TiN (100), bare, reaction CHO2* → CHO* + O* at a full inhibitor layer of HCOOH (bound by HCOOH → CHO2* + ½ H2; 5.6 per nm²), surface cell area 1.78 nm² / optB88-vdW//r2SCAN+rVV10 (remark: r2SCAN+rVV10 missed its lab check on layers' densities and losses) / energy barrier 2.33 eV